Q: What does HSE06 hybrid DFT give for Ag2ZnSiS2TeSe in Cm?
A: The formation enthalpy is -0.45 eV per atom.